{"compound": "α-cristobalite SiO₂(101) with a single-silanol density of 4.9 nm⁻²", "system": "reaction O-H* + GeCl4 + MeNH2 → O-GeCl3* + MeNH2·HCl (first ligand exchange), 1.63 nm² cell", "method": "RPBE//r2SCAN+rVV10", "remark": "not checked against measurements", "E_coads of both molecules prior to reaction, negative for binding [eV]": -0.12, "ΔE from infinitely separated reactants to infinitely separated products [eV]": 0.00, "E(separated products) − E(separated reactants) at the best site found [eV]": 0.06, "energy of reaction with all products still adsorbed, relative to the isolated reactants [eV]": -0.31, "volatile by-product desorption energy [eV]": 0.32}
{"compound": "β-Si₃N₄(0001) functionalized with 6.0 NH₂ and 6.0 NH per square nanometer", "system": "reaction N-Ta(NMe2)4* + NH3 + NH3 → N-Ta(NH2)(NMe2)3* + HNMe2 + NH3 (co-reactant's ligand exchange; following N-H* + Ta(NMe2)5 → N-Ta(NMe2)4* + HNMe2; the grafted Ta is bonded to one NH of the surface), 1.50 nm² cell", "method": "RPBE//r2SCAN+rVV10", "remark": "not checked against measurements", "E_coads of both molecules prior to reaction, negative for binding [eV]": 0.06, "ΔE from infinitely separated reactants to infinitely separated products [eV]": -0.48, "E(separated products) − E(separated reactants) at the best site found [eV]": -0.64, "energy of reaction with all products still adsorbed, relative to the isolated reactants [eV]": 0.37, "energy of desorption of both gaseous products [eV]": -0.86}